Compound & Functional & Energy from the start [eV] \\
\hline
Si: silicon with 1 Sb added and 3 Si removed, in charge state +1, structure 72db54 & r²SCAN & -0.91 \\